We ran r²SCAN shifted to the HSE06 gap on Cr2SeS2 (space group Immm) and found that its refractive index extrapolated to infinite wavelength is 3.34, its ion-clamped dielectric constant is 11.2, its index of refraction at 589 nm is 3.37, its static electronic birefringence is 0.274, its birefringence at a wavelength of 589 nm is 2.469 and its direct optical absorption onset E_onset at 1 μm⁻¹ is 1.47 eV.
We ran r²SCAN+rVV10 shifted to the HSE06 gap on oxovanadium(V) phosphate (space group C2/m, monoclinic) and found that its refractive index extrapolated to infinite wavelength is 2.00, its ion-clamped dielectric constant is 3.99, its index of refraction at 589 nm is 2.07, its static electronic birefringence is 0.049, its birefringence at a wavelength of 589 nm is 0.088 and its constringence is 18.
We ran r²SCAN shifted to the HSE06 gap on CsRbAt₂O₆ (space group Pm, monoclinic) and found that its refractive index extrapolated to infinite wavelength is 2.15, its ion-clamped dielectric constant is 4.62, its index of refraction at 589 nm is 2.27, its static electronic birefringence is 0.114, its birefringence at a wavelength of 589 nm is 0.148 and its constringence is 11.
When HgGeF6 (space group R-3) is calculated with r²SCAN shifted to the HSE06 gap, the refractive index extrapolated to infinite wavelength is 1.55, the ion-clamped dielectric constant is 2.39, the index of refraction at 589 nm is 1.56, the static electronic birefringence is 0.001, the birefringence at a wavelength of 589 nm is 0.001 and the constringence is 56.
When HgCrPuO6 (space group P21/c) is calculated with r²SCAN shifted to the HSE06 gap, the refractive index extrapolated to infinite wavelength is 2.22, the ion-clamped dielectric constant is 4.93, the index of refraction at 589 nm is 2.35, the static electronic birefringence is 0.314, the birefringence at a wavelength of 589 nm is 0.341 and the direct optical absorption onset E_onset at 1 μm⁻¹ is 2.59 eV.
When Nb2Co2AlBi (space group I-42d) is calculated with r²SCAN shifted to the HSE06 gap, the refractive index extrapolated to infinite wavelength is 4.66, the ion-clamped dielectric constant is 21.7, the index of refraction at 589 nm is 6.95, the static electronic birefringence is 0.014, the birefringence at a wavelength of 589 nm is 0.033 and the direct optical absorption onset E_onset at 1 μm⁻¹ is 1.51 eV.
We ran r²SCAN+rVV10 shifted to the HSE06 gap on K₄Mg₃Cl₁₀ (space group I4/mmm, tetragonal) and found that its refractive index extrapolated to infinite wavelength is 1.65, its ion-clamped dielectric constant is 2.71, its index of refraction at 589 nm is 1.66, its static electronic birefringence is 0.000, its birefringence at a wavelength of 589 nm is 0.000 and its constringence is 51.
When AgPd(BF₄)F₂ (space group P1, triclinic) is calculated with r²SCAN shifted to the HSE06 gap, the refractive index extrapolated to infinite wavelength is 1.67, the ion-clamped dielectric constant is 2.77, the index of refraction at 589 nm is 1.74, the static electronic birefringence is 0.220, the birefringence at a wavelength of 589 nm is 0.301 and the constringence is 8.4.